First-principles data

Calculations on Zr2Au (I4/mmm, No. 139) with r²SCAN yield a formation energy of -0.5 eV/atom.